Calculated properties

r2SCAN on HSE06 geometries gives a vacancy of O next to a vacancy of Zr in monoclinic ZrO2 in P21/c (charge -1, spin 1/2, on the O site with 3 Zr at a mean 2.09 Å, about C1 symmetry, nucleus: Zr with 7 O at 2.02 to 2.29 Å, 2.15 Å from the atom with the most spin) (remark: this charge is never the stable one) a ⁹¹Zr quadrupole coupling constant CQ of -20.8 MHz and a net unpaired spin inside the atomic Voronoi polyhedron of -0.013 electrons.